First-principles data

orthorhombic LiMgF3 [Pnma, No. 62] | r2SCAN meta-GGA | magnetic moment 0.0 μB/atom
double perovskite LiLa2MoO6 | r2SCAN meta-GGA | magnetic moment 0.1 μB/atom
tetragonal TlV2O5 [P4/n, No. 85] | r2SCAN meta-GGA | magnetic moment 0.0 μB/atom
orthorhombic Ag2Cu7O8 [Cmm2, No. 35] | r2SCAN meta-GGA (remark: the magnetic order is undecided) | magnetic moment 0.0 μB/atom